DFT results

At the DFT-r2SCAN level, IrMg₂Ba (Cmcm) shows a 5p orbital population per Ba atom (occupied states) of 6.0, an occupied Ba 5p band centre relative to EF of -13.75 eV, a 5d orbital population per Ir atom (occupied states) of 8.9 and an occupied Ir 5d band centre relative to EF of -1.96 eV.
According to DFT-r2SCAN, Ga₄AuCu₃Ca₂ (P-4m2) has a 3d orbital population per Cu atom (occupied states) of 9.7, an occupied Cu 3d band centre relative to EF of -3.30 eV, a 5d orbital population per Au atom (occupied states) of 9.6, an occupied Au 5d band centre relative to EF of -5.29 eV, a 4s orbital population per Ga atom (occupied states) of 1.4 and an occupied Ga 4s band centre relative to EF of -6.38 eV.